DFT results

We ran DFT (PBE) on LiNiGa2 [Fm-3m] and found that its energy of formation is -0.38 eV/atom.